Simulation summary

Crystal & Symmetry & Method & Closest Au–Zn contact distance [Å] & Closest Cu–Zn contact distance [Å] & Closest Cu–Au contact distance [Å] \\
\hline
orthorhombic Cu₃Au₃Zn₂ & Immm, No. 71 & DFT (r2SCAN) & 2.65 & 2.65 & 2.70 \\